{"compound": "LiHo3Se4", "space_group": "I4/mmm, #139", "method": "r2SCAN", "remark": "4f moments left out", "net moment [μB per atom]": 0.00}
{"compound": "Ag7Hg4AlSn3MoTe8Se8", "space_group": "P1", "method": "HSE06", "calculated band gap [eV]": 0.00}